We ran r²SCAN on an In atom (bonded to 6 O at 2.08 to 2.23 Å) in a-In-Zn-O (cation ratio In:Zn = 5:1) (defect-free, melt-quenched sample 3) (remark: such values missed their lab check, which had only other elements; a learned potential made the glass) and found that its indium-115 quadrupolar coupling C_Q is 141 MHz and its asymmetry parameter of the nuclear quadrupole interaction is 0.59.
We ran r²SCAN on an In atom (bonded to 5 O; 3.20 Å from the defect) at an O vacancy holding one H (charge +1; as H on metal; the missing O was bonded to 1 In and 2 Ga; nearest metals In at 1.6 Å, Ga at 1.9 Å, Ga at 3.2 Å, In at 3.2 Å and Ga at 3.3 Å) in a-In-Ga-O (cation ratio In:Ga = 2:1) (remark: such values missed their lab check, which had only other elements; a learned potential made the glass; includes a lasting rearrangement of the glass) and found that its indium-115 quadrupolar coupling C_Q is -233 MHz and its asymmetry parameter of the nuclear quadrupole interaction is 0.30.
We ran r²SCAN on an In atom (bonded to 6 O at 2.10 to 2.50 Å) in a-In-Zn-O (cation ratio In:Zn = 2:1) (defect-free, melt-quenched sample 5) (remark: such values missed their lab check, which had only other elements; a learned potential made the glass) and found that its indium-115 quadrupolar coupling C_Q is -225 MHz and its asymmetry parameter of the nuclear quadrupole interaction is 0.65.
We ran r²SCAN on an In atom (bonded to 6 O; 3.70 Å from the defect) at an O vacancy with one H 2.6 Å away (charge -1; as H on metal; the missing O was bonded to 2 In and 1 Ga; the metals nearest to the vacant site are Ga at 1.6 Å, In at 1.9 Å, In at 2.0 Å, Ga at 3.6 Å and In at 3.7 Å) in a-In-Ga-O (cation ratio In:Ga = 1:1) (remark: such values missed their lab check, which had only other elements; a learned potential made the glass; metals trap two of the electrons, and in HSE06 such forms are almost never as stable as charge +1; the sign means little, as η is near 1) and found that its indium-115 quadrupolar coupling C_Q is -156 MHz and its asymmetry parameter of the nuclear quadrupole interaction is 0.96.
We ran HSE06 on r2SCAN geometries on an In atom (bonded to 5 O; 2.66 Å from the defect) at interstitial H (charge +1; as a hydroxyl; nearest metals In at 2.6 Å, In at 2.6 Å, In at 2.6 Å, In at 2.7 Å and In at 2.8 Å) in amorphous In2O3 (remark: such values missed their lab check, which had only other elements; a learned potential made the glass; the sign means little, as η is near 1) and found that its indium-115 quadrupolar coupling C_Q is 233 MHz.